1. m-hafnium dioxide, Sc_{Hf}-S_{O} complex, charge 0, spin 1/2, on the O site with 3 Hf at a mean 2.08 Å, about C1 symmetry, nucleus: Sc with 6 O at 2.06 to 2.39 Å and 1 S at 2.41 Å, part of the defect, 2.41 Å from the atom with the most spin: DD-PBE0 on HSE06 geometries (remark: this charge is never the stable one) spin-up minus spin-down electron count in the atom's Voronoi cell 0.017 electrons
2. 4H-silicon carbide (space group P63mc), H_{i}-Ti_{Si} complex, 4H polytype, charge 0, spin 1/2, on the quasi-cubic site of Si, about Cs symmetry, nucleus: Si with 4 C at 1.84 to 1.93 Å, 2.83 Å from the atom with the most spin: PBEsol on HSE06 geometries (remark: this charge is never the stable one) spin-up minus spin-down electron count in the atom's Voronoi cell 0.020 electrons
3. diamond cubic Si (space group Fd-3m), Bi on Si's site next to a vacancy of Si, charge +1, spin 1, about Cs symmetry, nucleus: Bi with 3 Si at 2.74 to 2.77 Å, part of the defect, 3.31 Å from the atom with the most spin: DFT-HSE06 (remark: the ground state is unsure) spin-up minus spin-down electron count in the atom's Voronoi cell 0.042 electrons, spin-up minus spin-down s occupation in the atom's PAW sphere 0.052 electrons, p-projected spin magnetization within the atom's PAW sphere -0.029 electrons, integrated d spin density inside the atomic PAW sphere 0.013 electrons
4. gallium(III) phosphide (GaP), H_{i}-Mg_{Ga} complex, charge -1, spin 1/2, about Cs symmetry, nucleus: Ga with 4 P at 2.35 to 2.36 Å, 3.87 Å from the atom with the most spin: PBEsol on HSE06 geometries (remark: this charge is never the stable one) spin-up minus spin-down electron count in the atom's Voronoi cell 0.026 electrons